MACE-MPA-0 (machine-learned potential) predicts that La2Br3Cl3 [P-6, No. 174] (superlattice, 1/1 stacking) has an elastic Debye temperature of 202.5 K.